First-principles data

Pb₁₃In₂Ca₅(210) surface (P4/m, no. 83) by r2SCAN meta-GGA -> surface energy 0.5 J/m2
Co₂B(112) surface (I4/mcm, no. 140) by r2SCAN meta-GGA -> surface energy 2.8 J/m2
Ta₂CN (P6₃/mmc, no. 194) by r2SCAN meta-GGA -> mean energy of a set of vacancies 2.03 eV
Sc₃Sr₂Ge₄(010) surface (Pnma, no. 62) by r2SCAN meta-GGA -> ionization energy 4.0 eV
Cs₂Ge₂O₃ (I2₁3, no. 199) by HSE06 hybrid DFT -> net moment 0.0 μB/atom
Ba₄Cu₃O₁₀S (I-43m, no. 217) by r²SCAN+U -> volume 15 Å³/atom
Y₃O₄ (Cmcm, no. 63) by r2SCAN meta-GGA -> energy of formation -3.6 eV/atom
VAg₂CsSe₃S (C2, no. 5) by r2SCAN meta-GGA -> volume 28 Å³/atom
LaMoO4Cl (Pc) by r2SCAN meta-GGA -> volume 16 Å³/atom
BaZn₃N₃H₆ClF₄ (P1, no. 1) by HSE06 hybrid DFT -> volume 14 Å³/atom
CsCu2Al3O6 (P21/m) by r2SCAN meta-GGA -> largest atomic moment 0.07 μB, magnetisation 0.00 T, size of the spin polarisation at Fermi level 85 %, lead of parallel spins over the best other order 5 meV per magnetic atom
Li3Ti3V5Co8Ge8 (R3m) by r2SCAN meta-GGA -> density 6.98 g/cm³, cohesive energy 4.54 eV/atom
Mg2HfZrO6 (R3) by HSE06 hybrid DFT -> volume 12 Å³/atom
Al₃Zn₂Hg (P6₃/mmc, no. 194) by r2SCAN meta-GGA -> density 6.80 g/cm³, energy above competing phases 102 meV/atom, cohesive energy 2.26 eV/atom, states at Fermi level 0.28 per eV per atom
Sc₈Ba₁₅Li₈KSi₁₆ (P1, no. 1) by r²SCAN+rVV10 -> energy of formation -0.5 eV/atom
Ti2Ru2PtTe (I-4m2) by r2SCAN meta-GGA -> volume 19 Å³/atom